Calculated properties

Ag5Pb2O6 (P-31m), neutral C interstitial, 26-atom cell, from the pure elements
functional: MACE-MPA-0 (machine-learned potential)
defect formation enthalpy ΔHf: 0.77 eV

Sc3CuZn3Si2 (P31m), neutral Sc-on-Zn antisite, 27-atom cell, from the pure elements
functional: optB88-vdW
remark: doubtful: it includes the strain energy of another functional's geometry
defect formation enthalpy ΔHf: 0.81 eV

CaNiSi3 (I4mm), neutral Si vacancy (5-fold site), 25-atom cell, from the pure elements
functional: PET-OMat-S (machine-learned potential)
defect formation enthalpy ΔHf: 1.45 eV

TiMo₂Al₂ (P4/mbm), neutral V_Ti center, 30-atom supercell, elemental reference states
functional: r2SCAN+SOC
defect formation enthalpy ΔHf: 3.38 eV

MgY3Sc3Se8 (R-3m), neutral Sc vacancy, 30-atom cell, from the pure elements
functional: PET-MAD-S 1.6 (machine-learned potential)
defect formation enthalpy ΔHf: 0.96 eV

ZrNbGe₂Sb₂ (P4mm), neutral Cᵢ center, 24-atom supercell, elemental reference states
functional: AM05
remark: doubtful: it includes the strain energy of another functional's geometry
defect formation enthalpy ΔHf: 2.32 eV

Mn₂Cr₃AlS₈ (R3̄m), neutral Sᵢ center, 28-atom supercell, elemental reference states
functional: PET-OMat-S (machine-learned potential)
defect formation enthalpy ΔHf: 1.86 eV

SnSi11 (P31m), neutral Si interstitial, 36-atom cell, Sn-rich
functional: DFT-HSE06
remark: doubtful
defect formation enthalpy ΔHf: 3.81 eV

Ir₂AuZn₄ (Cmmm), neutral V_Au center, 28-atom supercell, elemental reference states
functional: DFT-HSE06
remark: doubtful: it includes the strain energy of another functional's geometry
defect formation enthalpy ΔHf: 0.38 eV

ordered Sn₀.₅Ge₀.₅Se₂ (Pc), neutral V_Se center (site 3 of 4), 36-atom supercell, elemental reference states
functional: DFT-HSE06
defect formation enthalpy ΔHf: 1.30 eV

Li₅CrCl₈ (Cmmm), neutral Cr_Li center (site 2 of 2), 28-atom supercell, elemental reference states
functional: DFT (LDA)
defect formation enthalpy ΔHf: 3.82 eV

W3Cr2N5 (P-6m2), neutral Cr vacancy, 40-atom cell, from the pure elements
functional: PET-OMat-S (machine-learned potential)
defect formation enthalpy ΔHf: 0.56 eV